DFT results

At the r²SCAN level, tetragonal PdAg4Au4 in I4/mmm, no. 139 shows an elastic constant (C11) of 190 GPa, an elastic constant (C12) of 93.4 GPa, an elastic constant (C13) of 117 GPa, an elastic constant (C33) of 154 GPa, an elastic constant (C44) of 41.0 GPa and an elastic constant (C66) of 14.4 GPa. At the r2SCAN+U level, Pu2BrCl4 in R-3m shows an interband ε2 (0.5 eV) of 0.00, an interband ε2 (0.75 eV) of 0.00, an interband ε2 (1 eV) of 0.17, an interband ε2 (1.25 eV) of 0.09, an interband ε2 (1.5 eV) of 0.20 and an interband ε2 (2 eV) of 0.25. According to r²SCAN, CsAgHgSe2 in Cmme has a r2SCAN gap without the coupling of 1.45 eV. According to r²SCAN, Au2ZnGa8 in C2/m has a width of hyperbolic range of 0.00 eV and a mean interband ε2 from 800 to 2500 nm of 69. At the r2SCAN+rVV10 level, cubic MgHg3Se4 in P-43m, no. 215 shows a distance to the next valence band of 0.00 eV. According to r²SCAN, HfTi2Fe4As4 in Pm has a states at the Fermi level per eV per atom of its element (Hf 5d) of 0.37, a states at the Fermi level per eV per atom of its element (Ti 3d) of 0.67, a states at the Fermi level per eV per atom of its element (Fe 3d) of 0.51, a states at the Fermi level per eV per atom of its element (As 4s) of 0.008 and a states at the Fermi level per eV per atom of its element (As 4p) of 0.089. At the r2SCAN + spin-orbit coupling level, orthorhombic Na2AlBr5 in Cmcm, no. 63 shows a valence spin splitting of 0.00 meV, a valence spin splitting coefficient α of 0.00 eV Å, a conduction spin splitting of 0.00 meV and a conduction spin splitting coefficient α of 0.00 eV Å. According to r²SCAN, orthorhombic Hf2Ni2Si3 in Cmcm, no. 63 has a formation energy of -0.8 eV per atom.